[r2SCAN] tetragonal Al2MnV3 (P4mm): nearest-neighbour V–V distance = 2.54 Å, V–Mn nearest-neighbor distance = 2.56 Å, V–Al nearest-neighbor distance = 2.69 Å
[r²SCAN+rVV10] tetragonal thallium hexachloroosmate (I4/mmm): critical temperature for antiferromagnetic order = 51 K, magnetic transition temperature (MFA) = 71 K, Curie-Weiss temperature θCW = -108 K, bandwidth of spin-wave excitations = 23 meV, maximum magnon velocity v_max = 16 km/s, smallest spin wave velocity = 9.4 km/s
[r2SCAN] rhombohedral Sn6Pt5Mg4 (R3m): Pt 5d projected DOS at the Fermi level (states/eV per Pt atom) = 0.21, Sn 5s projected DOS at the Fermi level (states/eV per Sn atom) = 0.062, Sn 5p projected DOS at the Fermi level (states/eV per Sn atom) = 0.54
[r2SCAN] orthorhombic Ga5Cu3Sr2 (Ibam): CIELAB lightness L* = 86, a* value = -4, b* = 12, chroma (C*ab) = 12
[HSE06] triclinic BiTe2Br4 (P-1): calculated Eg = 1.4 eV
[r2SCAN] triclinic Cu5Na2Si4O14 (P-1): electron effective mass m* = 14.00 m_0
[r2SCAN] ZrRhAu (P63/mmc): ħω_p (intraband, unscreened) = 4.10 eV, lowest bare plasma energy over all polarisations = 3.90 eV, lowest plasmon frequency = 11.60 eV, αs (opaque sample) = 43 %, light transmittance τv of a 10 nm layer = 20 %, width of the hyperbolic region = 0.00 eV
[r²SCAN shifted to the HSE06 gap+SOC] tetragonal PbP2F12 (P-4m2): optical absorption edge at 1 μm⁻¹ (direct transitions only) = 6.84 eV, calculated excess of the optical onset over the energy gap = 0.03 eV, optical absorption edge at 10 μm⁻¹ (direct transitions only) = 6.88 eV, α_direct at λ = 589 nm = 0.00 per μm, maximum theoretical PV efficiency for a 0.5-micrometer-thick absorber (direct absorption only) = 0.0 %